Simulation summary

amorphous Ga-Zn mixed oxide with a molar Ga-to-Zn ratio of 1:5, Zn atom (neighbours O at 1.89, 1.91 and 1.92 Å; H at 1.83 Å; nearest metal Zn at 2.69 Å; 1.83 Å from the defect) at interstitial H (charge 0; as H on metal; nearest metals Zn at 1.8 Å, Zn at 1.8 Å, Zn at 2.6 Å, Zn at 2.7 Å and Zn at 3.1 Å) | r²SCAN (remark: a learned potential made the glass; the structure isn't a minimum in HSE06; the isotropic part lacks core polarization; this form is never the stable one in HSE06) | ⁶⁷Zn isotropic hyperfine parameter A_iso -33.0 MHz | ⁶⁷Zn HFC tensor principal value of least magnitude -19.9 MHz | intermediate-magnitude ⁶⁷Zn A-tensor principal component -37.4 MHz | principal value of A(⁶⁷Zn) with the largest magnitude -41.9 MHz
amorphous InGaZnO4, Zn atom (neighbours O at 1.88, 1.94 and 1.97 Å; nearest metal Zn at 2.95 Å; 2.09 Å from the defect) at an O vacancy (charge +1; the missing O was bonded to 1 In, 1 Ga and 1 Zn; nearest metals In at 1.9 Å, Zn at 2.1 Å, Ga at 2.3 Å, In at 3.0 Å and In at 3.4 Å) | LAK on r²SCAN geometries (remark: not checked against measurements; a learned potential made the glass; it may ionize in a larger cell; the isotropic part lacks core polarization; this form is never the stable one in HSE06) | ⁶⁷Zn isotropic hyperfine parameter A_iso 96.0 MHz | ⁶⁷Zn HFC tensor principal value of least magnitude 89.0 MHz | intermediate-magnitude ⁶⁷Zn A-tensor principal component 93.0 MHz | principal value of A(⁶⁷Zn) with the largest magnitude 107 MHz